Crystal  Symmetry  Case  Method  Result
CsKCd$_2$Sb$_2$  P-3m1  (11-20) surface plane, d$_{slab}$ = 7.2 Å  PBEsol  E$_{surf}$ 0.41 J/m2
V$_3$Sn$_5$Ge  C2  -  r²SCAN  mean atomic volume 18.9 Å^3/atom